First-principles data

alpha-Al2O3 (R-3c), Zr on Al's site next to Zr on Al's site, in its lowest form at each charge / HSE06 (remark: not checked against measurements) / relaxation volume (charge +1, Fermi level at the valence band top): 22.0 Å³ / relaxation volume (charge +1, Fermi level at the conduction band bottom): 30.2 Å³
cuprite Cu2O, oxygen vacancy paired with a chlorine-on-oxygen substitution, most favourable atomic arrangement for each defect charge / r2SCAN (remark: not checked against measurements) / relaxation volume (charge -1, Fermi level at the valence band top): -14.3 Å³ / relaxation volume (charge -1, Fermi level at the conduction band bottom): -17.3 Å³ / slope of the formation energy with tensile biaxial strain in the (001) plane (charge -1, Fermi level at the valence band top, minimum over orientations): 11 meV/% / slope of the formation energy with tensile biaxial strain in the (001) plane (charge -1, Fermi level at the valence band top, maximum over orientations): 65 meV/% / slope of the formation energy with tensile strain under uniaxial stress along [110] (charge -1, Fermi level at the valence band top, minimum over orientations): -49 meV/% / slope of the formation energy with tensile strain under uniaxial stress along [110] (charge -1, Fermi level at the valence band top, maximum over orientations): 75 meV/%
B4 ZnO, zinc vacancy paired with a gallium-on-zinc substitution, most favourable atomic arrangement for each defect charge / HSE06 (remark: not checked against measurements) / relaxation volume (charge 0): 1.7 Å³ / slope of the formation energy with tensile biaxial strain in the (001) plane (charge 0): -7 meV/% / slope of the formation energy with tensile strain under uniaxial stress along [100] (charge 0, minimum over orientations): -6 meV/% / slope of the formation energy with tensile strain under uniaxial stress along [100] (charge 0, maximum over orientations): 1 meV/%
monoclinic HfO2 (P21/c), S on O's site next to Y on Hf's site, in its lowest form at each charge / HSE06 (remark: not checked against measurements) / relaxation volume (charge -1, Fermi level at the valence band top): 9.8 Å³ / relaxation volume (charge -1, Fermi level at the conduction band bottom): 9.7 Å³ / slope of the formation energy with tensile biaxial strain in the (001) plane (charge -1, Fermi level at the valence band top): -435 meV/% / slope of the formation energy with tensile strain under uniaxial stress along [100] (charge -1, Fermi level at the valence band top): -81 meV/%
zincblende GaAs (No. 216), sulfur-on-arsenic substitution paired with a magnesium-on-gallium substitution, most favourable atomic arrangement for each defect charge / r2SCAN / relaxation volume (charge 0): 2.6 Å³ / slope of the formation energy with tensile biaxial strain in the (001) plane (charge 0): -13 meV/% / slope of the formation energy with tensile strain under uniaxial stress along [110] (charge 0, minimum over orientations): -8 meV/% / slope of the formation energy with tensile strain under uniaxial stress along [110] (charge 0, maximum over orientations): -5 meV/%
diamond-cubic Ge, vacancy paired with a substitutional antimony atom, most favourable atomic arrangement for each defect charge / HSE06 (remark: the spin is unsure) / relaxation volume (charge -1, Fermi level at the valence band top): -8.9 Å³ / relaxation volume (charge -1, Fermi level at the conduction band bottom): -17.0 Å³ / slope of the formation energy with tensile biaxial strain in the (001) plane (charge -1, Fermi level at the valence band top): 53 meV/% / slope of the formation energy with tensile strain under uniaxial stress along [110] (charge -1, Fermi level at the valence band top, minimum over orientations): 2 meV/% / slope of the formation energy with tensile strain under uniaxial stress along [110] (charge -1, Fermi level at the valence band top, maximum over orientations): 50 meV/%
α-quartz SiO2, nitrogen-on-oxygen substitution paired with a germanium-on-silicon substitution, most favourable atomic arrangement for each defect charge / r2SCAN (remark: not checked against measurements) / relaxation volume (charge 0): 5.6 Å³
wurtzite AlN (P63mc), Ge on Al's site next to Hf on Al's site, in its lowest form at each charge / DD-r2SCAN (remark: not checked against measurements) / relaxation volume (charge 0): 14.4 Å³ / slope of the formation energy with tensile biaxial strain in the (001) plane (charge 0): -248 meV/% / slope of the formation energy with tensile strain under uniaxial stress along [100] (charge 0, minimum over orientations): -102 meV/% / slope of the formation energy with tensile strain under uniaxial stress along [100] (charge 0, maximum over orientations): -81 meV/%
cubic GaP, silicon-on-gallium substitution paired with a silicon-on-gallium substitution, most favourable atomic arrangement for each defect charge / r2SCAN (remark: the pair may not be bound; not checked against measurements) / relaxation volume (charge +2, Fermi level at the valence band top): -4.2 Å³ / relaxation volume (charge +2, Fermi level at the conduction band bottom): -10.3 Å³ / slope of the formation energy with tensile biaxial strain in the (001) plane (charge +2, Fermi level at the valence band top, minimum over orientations): 24 meV/% / slope of the formation energy with tensile biaxial strain in the (001) plane (charge +2, Fermi level at the valence band top, maximum over orientations): 31 meV/% / slope of the formation energy with tensile strain under uniaxial stress along [110] (charge +2, Fermi level at the valence band top, minimum over orientations): 12 meV/% / slope of the formation energy with tensile strain under uniaxial stress along [110] (charge +2, Fermi level at the valence band top, maximum over orientations): 16 meV/%
CuAu-I ordered In0.5Ga0.5As, niobium-on-gallium substitution, alloy with ordered site occupancies, energetically preferred defect structure taken separately for each charge / DD-r2SCAN (remark: not checked against measurements) / relaxation volume (charge 0): 8.2 Å³ / slope of the formation energy with tensile biaxial strain in the (001) plane (charge 0): -50 meV/% / slope of the formation energy with tensile strain under uniaxial stress along [100] of the tetragonal cell (charge 0): -24 meV/%
VSi2 (No. 180), V_Si–F complex, F adjacent to 2 V and 4 Si / r2SCAN (remark: rough, from a coarse k-mesh) / relaxation volume: 1.8 Å³
zircon-type HfSiO4, oxygen vacancy paired with a nitrogen-on-oxygen substitution, at the global minimum of its migration energy profile / PBEsol (remark: a rival form or path lies close; not checked against measurements) / relaxation volume (charge -1, Fermi level at the valence band top): -0.9 Å³ / relaxation volume (charge -1, Fermi level at the conduction band bottom): -4.5 Å³
rhombohedral perovskite LaAlO3, oxygen vacancy paired with a silicon-on-aluminum substitution, most favourable atomic arrangement for each defect charge / DD-r2SCAN (remark: rough, as the host's stress is far from linear; not checked against measurements) / relaxation volume (charge +1, Fermi level at the valence band top): -4.9 Å³ / relaxation volume (charge +1, Fermi level at the conduction band bottom): -6.2 Å³ / slope of the formation energy with tensile biaxial strain in the (001) plane (charge +1, Fermi level at the valence band top): 120 meV/% / slope of the formation energy with tensile strain under uniaxial stress along [100] (charge +1, Fermi level at the valence band top, minimum over orientations): -3 meV/% / slope of the formation energy with tensile strain under uniaxial stress along [100] (charge +1, Fermi level at the valence band top, maximum over orientations): 46 meV/%
diamond cubic Si (Fd-3m), Au on Si's site next to interstitial vanadium (V, which isn't a vacancy), in its lowest form at each charge / DD-r2SCAN (remark: the spin is unsure) / relaxation volume (charge +1, Fermi level at the valence band top): 10.1 Å³ / relaxation volume (charge +1, Fermi level at the conduction band bottom): 7.4 Å³ / slope of the formation energy with tensile biaxial strain in the (001) plane (charge +1, Fermi level at the valence band top, minimum over orientations): -127 meV/% / slope of the formation energy with tensile biaxial strain in the (001) plane (charge +1, Fermi level at the valence band top, maximum over orientations): 17 meV/% / slope of the formation energy with tensile strain under uniaxial stress along [110] (charge +1, Fermi level at the valence band top, minimum over orientations): -59 meV/% / slope of the formation energy with tensile strain under uniaxial stress along [110] (charge +1, Fermi level at the valence band top, maximum over orientations): 8 meV/%
monoclinic ZrO2 (No. 14), tantalum-on-zirconium substitution paired with a chlorine-on-oxygen substitution, most favourable atomic arrangement for each defect charge / r2SCAN (remark: not checked against measurements) / relaxation volume (charge +1, Fermi level at the valence band top): -0.3 Å³ / relaxation volume (charge +1, Fermi level at the conduction band bottom): -0.2 Å³
RuTi (No. 221), V_Ti–C complex, C adjacent to 4 Ru and 1 Ti / r2SCAN (remark: rough, from a coarse k-mesh) / relaxation volume: -3.7 Å³